Calculated properties

Calculations on DyNiGe in Pnma, no. 62 with r2SCAN yield a n(Dy 5d) per atom summed over filled states of 2.2, a mean energy of the filled dysprosium 5d states measured from the Fermi level of -2.65 eV, a n(Ni 3d) per atom summed over filled states of 8.8, a mean energy of the filled nickel 3d states measured from the Fermi level of -1.83 eV, a n(Ge 4s) per atom summed over filled states of 1.4 and a mean energy of the filled germanium 4s states measured from the Fermi level of -8.93 eV.
With r2SCAN, we obtain for SrMgPdSn2 in P4/nmm, no. 129 a volume-normalized absorption cross section of a small nanosphere in water (400–700 nm) of 22 μm²/μm³ and a volume-normalized absorption cross section of a small nanosphere in water (700–1350 nm) of 8.3 μm²/μm³.
Calculations on Hf2AuGa2 in P4/mbm, no. 127 with r2SCAN yield a nearest-neighbour Ga–Ga distance of 2.47 Å, an Au–Ga nearest-neighbor distance of 2.56 Å and a Hf–Ga nearest-neighbor distance of 2.79 Å.
With r2SCAN+rVV10, we obtain for Hf(HPO4)2·H2O in P21/c a principal EFG component V_zz at the Hf site of -1.71 ×10²¹ V/m², a hafnium electric field gradient (EFG) asymmetry parameter of 0.71, a magnitude of C_Q(Hf) of 139 MHz and a highest nuclear quadrupole resonance frequency of hafnium of 28.2 MHz.
With r2SCAN+U+rVV10, we obtain for ZrVCl6 in P-31c, no. 163 a n(Zr 4d) per atom summed over filled states of 2.4, a n(V 3d) per atom summed over filled states of 3.6, an occupied V 3d band center relative to the valence band maximum of -0.91 eV, a n(Cl 3p) per atom summed over filled states of 5.4 and an occupied Cl 3p band center relative to the valence band maximum of -3.57 eV.
With r2SCAN, we obtain for CaCu2GaGe in Imm2, no. 44 a mean atoms-in-molecules (AIM) charge on Ca of 1.40 e, a mean atoms-in-molecules (AIM) charge on Cu of -0.34 e, a mean atoms-in-molecules (AIM) charge on Ga of 0.04 e and a mean atoms-in-molecules (AIM) charge on Ge of -0.76 e.
With r2SCAN+rVV10 shifted to the HSE06 gap, we obtain for Na3Ce2AcTe6 in C2/m, no. 12 a long-wavelength limit of the optical refractive index n_∞ of 2.36, a high-frequency dielectric constant ε_∞ of 5.58, a refractive index n (λ = 589 nm) of 2.51, a Δn (long-wavelength limit) of 0.106, a Δn at 589 nm of 0.137 and an energy at which direct absorption first reaches 1 per micrometre of 3.36 eV.
With r2SCAN+rVV10, we obtain for Li2Ga2Te3Se in C2, no. 5 an E(VB) − E(VB−1) of 0.17 eV.
With r2SCAN, we obtain for Zr6IrGe2 in P-62m, no. 189 an ε_2^inter(0.5 eV) of 82, an ε_2^inter(0.75 eV) of 51, an ε_2^inter(1 eV) of 32, an ε_2^inter(1.25 eV) of 26, an ε_2^inter(1.5 eV) of 30 and an ε_2^inter(2 eV) of 19.
With r2SCAN, we obtain for U6Ni in I4/mcm, no. 140 an ε_2^inter(0.5 eV) of 201, an ε_2^inter(0.75 eV) of 136, an ε_2^inter(1 eV) of 93, an ε_2^inter(1.25 eV) of 71, an ε_2^inter(1.5 eV) of 57 and an ε_2^inter(2 eV) of 40.
With r2SCAN, we obtain for NaGaGe2O6 in C2/c, no. 15 a n(Ga 4s) per atom summed over filled states of 0.5, an occupied Ga 4s band center relative to the valence band maximum of -5.78 eV, a n(Ga 4p) per atom summed over filled states of 0.7, an occupied Ga 4p band center relative to the valence band maximum of -3.57 eV, a n(Ge 4s) per atom summed over filled states of 0.5 and an occupied Ge 4s band center relative to the valence band maximum of -7.17 eV.
With r2SCAN, we obtain for η-carbide W4Fe2C a magnetization of 0.54 T and a spin polarization P at the Fermi energy of -17 %.
With r2SCAN, we obtain for Ta2Nb3Au in P4/mmm a Re(ε) at 633 nm of -5.5 and an imaginary dielectric function ε_2(633 nm) of 19.
With r2SCAN+rVV10, we obtain for Ag2CuCl2F in Cmc21, no. 36 a m_h* along c of 6.4 m_0, a m*_h,b of 7.5 m_0 and a hole mass along the a-axis of 18 m_0.
Calculations on MgV4O4(PO4)4 in P-1 with HSE06 yield a maximum absolute local magnetic moment on V (atomic-sphere integration) of 0.78 μ_B.
With r2SCAN+rVV10, we obtain for TlAgUSe4 in P-1 a Bader volume averaged over Tl sites of 29.7 Å^3, a Bader volume averaged over Ag sites of 19.6 Å^3, a Bader volume averaged over U sites of 19.8 Å^3 and a Bader volume averaged over Se sites of 27.6 Å^3.